Ga4TeSe3 (P3m1)
functional: PBE+D3(BJ)
G<sub>H</sub>: 18.38 GPa
isotropic Young's modulus in the Voigt–Reuss–Hill (VRH) scheme: 45.84 GPa
C<sub>11</sub>: 85.93 GPa
C<sub>12</sub>: 22.30 GPa

C1 Ge1 Re2 Y1 (Cmcm, orthorhombic)
functional: PET-OMat-S (machine-learned potential)
G<sub>H</sub>: 63.42 GPa
isotropic Young's modulus in the Voigt–Reuss–Hill (VRH) scheme: 171.2 GPa
highest Γ-point phonon frequency of the simulation cell: 875.8 cm-1
Poisson's ratio (Hill): 0.350
longitudinal sound speed in the polycrystalline material: 4.969 km/s
shear sound speed (polycrystalline): 2.388 km/s

In4Ga4As4Bi3Sb (R3m)
functional: GGA-PBEsol
remark: doubtful
G<sub>H</sub>: 14.54 GPa
isotropic Young's modulus in the Voigt–Reuss–Hill (VRH) scheme: 39.69 GPa
C<sub>11</sub>: 68.15 GPa
C<sub>12</sub>: 51.45 GPa
C<sub>13</sub>: 27.28 GPa
C<sub>33</sub>: 92.43 GPa

MgCd<sub>2</sub>ZnTe<sub>4</sub> (magnesium cadmium zinc telluride) (I-4, tetragonal)
functional: MACE-MPA-0 (machine-learned potential)
G<sub>H</sub>: 13.81 GPa
isotropic Young's modulus in the Voigt–Reuss–Hill (VRH) scheme: 36.78 GPa
C<sub>11</sub>: 47.20 GPa
C<sub>12</sub>: 30.87 GPa
C<sub>13</sub>: 31.16 GPa
C<sub>33</sub>: 46.78 GPa

Ge1 O12 Si4 Sn1 (C2, monoclinic)
functional: SevenNet-l3i5 (machine-learned potential)
G<sub>H</sub>: 28.32 GPa
isotropic Young's modulus in the Voigt–Reuss–Hill (VRH) scheme: 66.13 GPa
highest Γ-point phonon frequency of the simulation cell: 1082 cm-1
mixing enthalpy with respect to C2 GeSi<sub>2</sub>O<sub>6</sub> and C2 SnSi<sub>2</sub>O<sub>6</sub>: 4.399 meV per atom
Poisson's ratio (Hill): 0.168
longitudinal sound speed in the polycrystalline material: 4.691 km/s

Be<sub>2</sub>YTaSi<sub>2</sub> (beryllium yttrium tantalum silicide) (P-3m1, trigonal)
functional: PET-OMat-S (machine-learned potential)
G<sub>H</sub>: 112.8 GPa
isotropic Young's modulus in the Voigt–Reuss–Hill (VRH) scheme: 263.9 GPa
C<sub>11</sub>: 305.2 GPa
C<sub>12</sub>: 56.93 GPa
C<sub>13</sub>: 67.19 GPa
C<sub>33</sub>: 215.2 GPa

Ta<sub>2</sub>NbWO<sub>8</sub> (tantalum niobium tungsten oxide) (P-1, triclinic)
functional: PET-OMAD-S (machine-learned potential)
G<sub>H</sub>: 107.0 GPa
isotropic Young's modulus in the Voigt–Reuss–Hill (VRH) scheme: 282.6 GPa
highest Γ-point phonon frequency of the simulation cell: 717.4 cm-1

As1 Ge2 Mg2 P3 (C2, monoclinic)
functional: SevenNet-0 (machine-learned potential)
G<sub>H</sub>: 19.20 GPa
isotropic Young's modulus in the Voigt–Reuss–Hill (VRH) scheme: 51.95 GPa
highest Γ-point phonon frequency of the simulation cell: 339.1 cm-1
mixing enthalpy with respect to I-42d MgGeP<sub>2</sub> and I-42d MgGeAs<sub>2</sub>: -5.691 meV per atom
Poisson's ratio (Hill): 0.353
longitudinal sound speed in the polycrystalline material: 5.117 km/s

CsK<sub>3</sub>Hg<sub>4</sub>Sb<sub>4</sub> (cesium potassium mercury antimonide) (P2/m, monoclinic)
functional: SevenNet-0+D3(BJ) (machine-learned potential)
G<sub>H</sub>: 7.64 GPa
isotropic Young's modulus in the Voigt–Reuss–Hill (VRH) scheme: 20.39 GPa

Na<sub>2</sub>TaVO<sub>6</sub> (sodium tantalum vanadium oxide) (R3, rhombohedral)
functional: PET-MAD-S 1.6 (machine-learned potential)
G<sub>H</sub>: 39.81 GPa
isotropic Young's modulus in the Voigt–Reuss–Hill (VRH) scheme: 107.5 GPa
C<sub>11</sub>: 223.3 GPa
C<sub>12</sub>: 88.02 GPa
C<sub>13</sub>: 63.95 GPa
C<sub>33</sub>: 201.0 GPa

Fe-Co-Ni compound Fe<sub>2</sub>CoNi (P4/mmm, tetragonal)
functional: EAM (force field)
G<sub>H</sub>: 46.36 GPa
isotropic Young's modulus in the Voigt–Reuss–Hill (VRH) scheme: 125.3 GPa
C<sub>11</sub>: 252.4 GPa
C<sub>12</sub>: 39.53 GPa
C<sub>13</sub>: 128.4 GPa
C<sub>33</sub>: 167.5 GPa

Co1 Ge1 Ni1 Si1 (P2<sub>1</sub>/m, monoclinic)
functional: MACE-MPA-0 (machine-learned potential)
G<sub>H</sub>: 71.75 GPa
isotropic Young's modulus in the Voigt–Reuss–Hill (VRH) scheme: 186.4 GPa

NbWO4 (Cmmm)
functional: PET-OMAD-S (machine-learned potential)
G<sub>H</sub>: 114.7 GPa
isotropic Young's modulus in the Voigt–Reuss–Hill (VRH) scheme: 300.4 GPa
Poisson's ratio (Hill): 0.310
longitudinal sound speed in the polycrystalline material: 7.069 km/s
shear sound speed (polycrystalline): 3.711 km/s
Θ<sub>D</sub> (elastic): 550.2 K

Co4 Fe4 Mn3 Si4 V1 (P-43m, cubic)
functional: PET-OMat-S (machine-learned potential)
G<sub>H</sub>: 100.8 GPa
isotropic Young's modulus in the Voigt–Reuss–Hill (VRH) scheme: 260.4 GPa
highest Γ-point phonon frequency of the simulation cell: 377.6 cm-1
mixing enthalpy with respect to F-43m VFeCoSi and F-43m MnFeCoSi: -6.412 meV per atom
Poisson's ratio (Hill): 0.292
longitudinal sound speed in the polycrystalline material: 6.821 km/s

Ge1 Pd2 Si1 (Pm, monoclinic)
functional: PET-OMat-S (machine-learned potential)
G<sub>H</sub>: 44.94 GPa
isotropic Young's modulus in the Voigt–Reuss–Hill (VRH) scheme: 121.2 GPa
highest Γ-point phonon frequency of the simulation cell: 342.5 cm-1

Al1 As4 Ga4 Sb1 (Cm, monoclinic)
functional: MACE-MPA-0 (machine-learned potential)
G<sub>H</sub>: 29.98 GPa
isotropic Young's modulus in the Voigt–Reuss–Hill (VRH) scheme: 77.09 GPa

Be2SiGeAs4 (I-4)
functional: PET-OMat-S (machine-learned potential)
G<sub>H</sub>: 52.53 GPa
isotropic Young's modulus in the Voigt–Reuss–Hill (VRH) scheme: 126.7 GPa
highest Γ-point phonon frequency of the simulation cell: 550.6 cm-1
mixing enthalpy with respect to I-42d BeGeAs<sub>2</sub> and I-42d BeSiAs<sub>2</sub>: 0.850 meV per atom
Poisson's ratio (Hill): 0.206
longitudinal sound speed in the polycrystalline material: 5.690 km/s

Co-Pd-Ni compound CoPd<sub>2</sub>Ni<sub>2</sub> (I4mm, tetragonal)
functional: EAM (force field)
G<sub>H</sub>: 52.92 GPa
isotropic Young's modulus in the Voigt–Reuss–Hill (VRH) scheme: 143.0 GPa
C<sub>11</sub>: 244.2 GPa
C<sub>12</sub>: 95.33 GPa
C<sub>13</sub>: 143.3 GPa
C<sub>33</sub>: 187.8 GPa

Ge1 O4 Si1 (P2<sub>1</sub>/c, monoclinic)
functional: GGA-PBE
G<sub>H</sub>: 156.7 GPa
isotropic Young's modulus in the Voigt–Reuss–Hill (VRH) scheme: 384.2 GPa

Al2 In4 S3 Se3 (Cm, monoclinic)
functional: PET-OMat-S+D3(BJ) (machine-learned potential)
G<sub>H</sub>: 16.53 GPa
isotropic Young's modulus in the Voigt–Reuss–Hill (VRH) scheme: 41.82 GPa
highest Γ-point phonon frequency of the simulation cell: 383.4 cm-1
Poisson's ratio (Hill): 0.265

Na<sub>2</sub>Ag<sub>4</sub>S<sub>3</sub> (sodium silver sulfide) (C2/m, monoclinic)
functional: PET-OMAD-S (machine-learned potential)
G<sub>H</sub>: 12.70 GPa
isotropic Young's modulus in the Voigt–Reuss–Hill (VRH) scheme: 34.45 GPa
highest Γ-point phonon frequency of the simulation cell: 286.0 cm-1
Poisson's ratio (Hill): 0.357
longitudinal sound speed in the polycrystalline material: 3.248 km/s
shear sound speed (polycrystalline): 1.534 km/s

Al2 Ga1 In1 N8 Sc4 (P2/m, monoclinic)
functional: PET-OMAD-S (machine-learned potential)
G<sub>H</sub>: 139.5 GPa
isotropic Young's modulus in the Voigt–Reuss–Hill (VRH) scheme: 339.8 GPa
highest Γ-point phonon frequency of the simulation cell: 707.8 cm-1

L12 AgAu<sub>3</sub> (Pm-3m, cubic)
functional: EAM (force field)
G<sub>H</sub>: 32.22 GPa
isotropic Young's modulus in the Voigt–Reuss–Hill (VRH) scheme: 90.43 GPa
mixing enthalpy (reference states: Ag and Au, both in space group Fm-3m): -3.975 meV per atom

C1 N1 Ti1 W1 (P3m1, trigonal)
functional: SevenNet-l3i5 (machine-learned potential)
G<sub>H</sub>: 147.2 GPa
isotropic Young's modulus in the Voigt–Reuss–Hill (VRH) scheme: 391.0 GPa
C<sub>11</sub>: 623.0 GPa
C<sub>12</sub>: 312.8 GPa
C<sub>13</sub>: 232.1 GPa
C<sub>33</sub>: 617.8 GPa